First-principles data

crystal, symmetry, case, method, result
La2AgAl7, "P-4m2, #115", -, MGGAC, "near-Fermi-level density of states (DOS, window half-width ≈ 0.4 eV) 0.303 states/eV per atom"
AgSn2Sb3, "Cc, #9", "indium-on-tin substitution (In(Sn)) (site 2 of 2), 1-in-12 replacement", r²SCAN, "near-Fermi-level density of states (DOS, window half-width ≈ 0.4 eV) 0.194 states/eV per atom"
Zr3Pt5, "P4/mmm, #123", "tantalum-on-zirconium substitution (Ta(Zr)) (14-fold site), 1-in-12 replacement", HSE06, "near-Fermi-level density of states (DOS, window half-width ≈ 0.4 eV) 0.353 states/eV per atom"
Ti3Sn, Pm-3m, "Al substituting for Sn, 1 in 8", HSE06, "near-Fermi-level density of states (DOS, window half-width ≈ 0.4 eV) 0.909 states/eV per atom"
WSnS4, "C2/m, #12", -, r2SCAN+rVV10, "near-Fermi-level density of states (DOS, window half-width ≈ 0.4 eV) 0.325 states/eV per atom"
GaAl6P3As4, P-1, "neutral As vacancy (next to 4 Al and 2 Ga), 28-atom cell", PBEsol, "near-Fermi-level density of states (DOS, window half-width ≈ 0.4 eV) 0.248 states/eV per atom"
GaAlNAs, "Cm, #8", -, LDA, "near-Fermi-level density of states (DOS, window half-width ≈ 0.4 eV) 0.074 states/eV per atom"
LaYZnAl, "F-43m, #216", "hafnium-on-lanthanum substitution (Hf(La)), 1-in-8 replacement", SG4, "near-Fermi-level density of states (DOS, window half-width ≈ 0.4 eV) 0.738 states/eV per atom"
9R-BaRuO3, -, -, HISS, "near-Fermi-level density of states (DOS, window half-width ≈ 0.4 eV) 0.263 states/eV per atom"
Ba3CaAu, "R-3m, #166", "sodium-on-calcium substitution (Na(Ca)), 1-in-7 replacement", PBEsol, "near-Fermi-level density of states (DOS, window half-width ≈ 0.4 eV) 1.158 states/eV per atom"
Pd7Cu5, "C2/m, #12", -, r²SCAN, "near-Fermi-level density of states (DOS, window half-width ≈ 0.4 eV) 0.983 states/eV per atom"
W2Mo7Pt3, "Pm, #6", "titanium-on-molybdenum substitution (Ti(Mo)) (site 3 of 4), 1-in-14 replacement", r²SCAN, "near-Fermi-level density of states (DOS, window half-width ≈ 0.4 eV) 0.820 states/eV per atom"
MnRh2Ga, "Fm-3m, #225", "cobalt-on-manganese substitution (Co(Mn)), 1-in-8 replacement", PBEsol, "near-Fermi-level density of states (DOS, window half-width ≈ 0.4 eV) 0.658 states/eV per atom; spin polarization near the Fermi level 48.62 %; total spin moment per cell 31.92 μ_B; largest local spin magnetic moment μ_spin 3.467 μ_B"
Sr3Mg2In9, "C2/m, #12", "silver-on-indium substitution (Ag(In)) (8-fold site), 1-in-18 replacement", HSE06, "near-Fermi-level density of states (DOS, window half-width ≈ 0.4 eV) 0.296 states/eV per atom"
MgNiSn2, Cmmm, "Co substituting for Ni, 1 in 9", r²SCAN, "near-Fermi-level density of states (DOS, window half-width ≈ 0.4 eV) 0.353 states/eV per atom"
InBi2Te4, "R-3m, #166", "neutral tellurium-site vacancy (V(Te)) (3-fold site), 28 atoms per supercell", MS-B86bl, "near-Fermi-level density of states (DOS, window half-width ≈ 0.4 eV) 0.330 states/eV per atom"